{"formula": "tetragonal Ba5Sr4", "sg": "I4/mmm, No. 139", "xc": "HISS", "near-Fermi-level density of states (DOS, window half-width ≈ 0.4 eV) [states/eV per atom]": 1.261}
{"formula": "trigonal ditungsten carbide", "sg": "P-31m, No. 162", "case": "Cd-on-W substitution, sublattice concentration 1/18", "xc": "MS-PBEl", "near-Fermi-level density of states (DOS, window half-width ≈ 0.4 eV) [states/eV per atom]": 0.474}